formula  space group  theory  result
AlGa₂Ge₂PtSc₃  Amm2, #38  r²SCAN  mean Bader charge on scandium atoms 1.51 e; mean Bader charge on platinum atoms -2.53 e; mean Bader charge on gallium atoms -0.02 e; mean Bader charge on aluminum atoms 1.70 e; mean Bader charge on germanium atoms -1.83 e
cesium actinium cadmium telluride (CsAcCdTe₃)  Cmcm, #63  r2SCAN+rVV10  mean Bader charge on cesium atoms 0.79 e; mean Bader charge on cadmium atoms 0.48 e; mean Bader charge on actinium atoms 1.91 e; mean Bader charge on tellurium atoms -1.06 e